Computed values

Compound & Space group & Case & Method & Remark & Result \\
\hline
Ru atom inserted into amorphous Al2SiO5 & - & charge state +1, averaged over cells & r²SCAN & a learned potential made the glass & Bader atomic charge of Ru at the TS of the hop 0.65 e; total magnetic moment at the transition state of migration 3 μ_B; distance between Ru and the closest neighboring atom in the activated state of migration 2.05 Å; saddle-point strain energy of the amorphous network during migration 1.38 eV \\
bare (110) face of RuAl & - & surface Ru atom (bonded to 6 Al and 4 Ru, and to N of the adsorbate; 0.2 Å above the adsorbate-free surface's top heavy atom) beside intact adsorbed HNEtMe, adsorption density 1.00 nm⁻² & r2SCAN on r2SCAN+rVV10 geometries & - & Ru Bader charge (ground state) -1.49 e; Ru Bader charge (core-hole state, incl. hole charge) -1.36 e \\
hydroxylated monoclinic HfO2(-111) surface (2.3 terminal OH/nm², 2.3 bridging OH/nm²) & - & Ru atom (bonded to 7 C) of intact adsorbed tricarbonyl(2,3-dimethylbutadiene)ruthenium, adsorption density 0.76 nm⁻² & r2SCAN on r2SCAN+rVV10 geometries & - & Ru Bader charge (ground state) 0.75 e; Ru Bader charge (core-hole state, incl. hole charge) 0.37 e; screening electrons gained by the adsorbate with the core hole (Bader count, which overstates charge transfer) 0.08 \\
pristine Ru(0001) & - & surface Ru atom (bonded to 9 Ru, and to Al and C of the adsorbate; 0.1 Å above the adsorbate-free surface's top heavy atom; one of 3 alike) beside intact adsorbed AlMe3, adsorption density 0.99 nm⁻² & r2SCAN on r2SCAN+rVV10 geometries & at best metastable, as a reacted form is lower & Ru Bader charge (ground state) -0.15 e; Ru Bader charge (core-hole state, incl. hole charge) -0.38 e \\
NNb2 & P-31m, no. 162 & Ru hopping between interstitial positions & r²SCAN & - & Bader charge on Ru at the saddle point -1.07 e; magnetic moment of Ru at the transition state 0.0 μ_B; relaxation volume ΔV_rel at the transition state 16.3 Å^3; minimum Ru-Nb distance at the transition state 2.19 Å; minimum Ru-N distance at the transition state 2.78 Å \\
(101) face of alpha-cristobalite SiO2 with 2.4 O-bound trimethylsilyl groups and 2.4 OH groups per square nanometre & - & Ru atom (in O4Ru; bonded to 4 O) of reacted RuO4 (turned into CH3O4Ru (with CH3 from the slab, on Si)), adsorption density 0.61 nm⁻² & r2SCAN on r2SCAN+rVV10 geometries & one of several forms of this termination; other products may be lower; less sure, as electrons probably drifted into a level that the hole pulls down & Ru Bader charge (core-hole state, incl. hole charge) 1.49 e; screening electrons gained by the adsorbate with the core hole (Bader count, which overstates charge transfer) 0.65 \\
Ru atom inserted into amorphous W36Si14N50 & - & seeded in the largest open-volume sites and relaxed, site-averaged & r²SCAN & a learned potential made the glass & QB(Ru), relaxed site 0.02 e; Bader atomic volume of Ru in the relaxed resting position 17.1 Å^3; Ru magnetic moment at the energy minimum 0.0 μ_B; relaxed NN distance around Ru 2.06 Å \\
Ru atom inserted into amorphous TiO2 & - & for q = +4, averaged over cells with only the lowest-energy site of each counted & r²SCAN & a learned potential made the glass & QB(Ru) 1.85 e; net magnetic moment (spin) 1.3 μ_B \\
Rh & Fm-3m, no. 225 & Ru diffusion via vacancies, substituting for Rh, as a complex with a vacant Rh site & r²SCAN & - & Bader charge of Ru in the lowest-energy configuration 0.23 e; local magnetic moment on Ru in the most stable configuration 0.0 μ_B; relaxation volume in the lowest-energy state -5.2 Å^3; minimum Ru-Rh distance in the ground state 2.66 Å \\
Ru atom inserted into amorphous Zr2Al2O7 & - & for q = +3, averaged over cells with only the lowest-energy site of each counted & r²SCAN & a learned potential made the glass & QB(Ru) 1.48 e; net magnetic moment (spin) 1 μ_B \\
C2SiTi3 & P63/mmc, no. 194 & Ru hopping between interstitial positions & r²SCAN & - & Bader charge on Ru at the saddle point -1.70 e; magnetic moment of Ru at the transition state 0.0 μ_B; relaxation volume ΔV_rel at the transition state 15.0 Å^3; minimum Ru-Si distance at the transition state 2.27 Å; minimum Ru-Ti distance at the transition state 2.59 Å \\
Ru(0001)/a-SiO2/Ru(0001) stack with 1.1 extra O atoms per nm² & - & Ru atom (bonded to 1 O at 2.27 Å and 9 Ru at 2.58 to 2.77 Å; in the electrode's outer plane) in a stack & r²SCAN & one small model of the interface & Ru Bader charge (ground state) 0.15 e \\
individual Ru atom on a free-standing 1H-MoS2 membrane with a hole of one Mo atom and the six S atoms bonded to it & - & where the adatom comes to rest & r2SCAN+rVV10 & - & QB(Ru) -0.28 e; m_Hirshfeld(Ru) 2.02 μ_B; net magnetic moment (spin) 2 μ_B; minimum Ru–Mo distance 2.84 Å \\
Ru atom inserted into amorphous HfAl2O5 & - & for q = +4, averaged over cells with only the lowest-energy site of each counted & r²SCAN & a learned potential made the glass & QB(Ru) 1.73 e; net magnetic moment (spin) 2 μ_B \\
Ru adatom on free-standing 1T-phase PtSe2 monolayer with a single Pt monovacancy & - & adsorption site on approach from below & r2SCAN+rVV10 & - & QB(Ru) 0.50 e; m_Hirshfeld(Ru) 0.58 μ_B; net magnetic moment (spin) 0 μ_B; minimum Ru–Se distance 2.40 Å \\
one excess Ru atom in amorphous carbon hydrogenated to 36 at.% H & - & for q = +1, averaged over cells with only the lowest-energy site of each counted & r²SCAN & the glass is a bond-switching model & QB(Ru) 0.69 e; net magnetic moment (spin) 1 μ_B \\